DFT results

Calculations on the 18 non-hydroxyl O atoms (those within 4 Å of the defect) at an O vacancy holding two H (charge +2; as one H on metal and a hydroxyl; the missing O was bonded to 2 In and 2 Ga; nearest metals Ga at 2.0 Å, In at 2.2 Å, Ga at 2.2 Å, In at 2.7 Å and Ga at 3.4 Å) in amorphous oxide of In and Ga in the atomic ratio 3:1 with r2SCAN (remark: not checked against measurements; a learned potential made the glass; without the cell's charged background, about 0.2 eV higher per unit of positive charge) yield an average defect-induced change in the initial-state O 1s binding energy of the same atoms of 0.19 eV.

Calculations on the gas-phase dissociation EtOH → CH2OH + CH3 (parent molecule: ethanol) with r2SCAN-D4//ωB97X-D3(BJ) (remark: not checked against measurements) yield a bond dissociation energy (BDE) at 0 K of 3.32 eV.